Calculations on orthorhombic ClO2SbSr (Cmcm, orthorhombic) with r²SCAN+rVV10 yield a r2SCAN-BTE phonon thermal conductivity at room temperature, maximised over all directions of 9.63 W/m·K.
With r²SCAN+rVV10, we obtain for defect chalcopyrite Al2HgTe4 a r2SCAN-BTE phonon thermal conductivity at room temperature, maximised over all directions of 1.92 W/m·K.